Calculated properties

formula  space group  functional  formation energy per atom [eV/atom]
orthorhombic PtRu7B16  Imm2  r2SCAN meta-GGA  -0.23